monoclinic Y6PSe5 (C2/m, #12) was studied in r2SCAN, where its density of states at the Fermi level equals 0.39 per eV per atom.